Calculated properties

Formula, Symmetry, Functional, ΔEf [eV per atom]
hexagonal PdCa2, P-62m, PBEsol, -0.49
NaSrBr3, P63mc, PBEsol, -1.85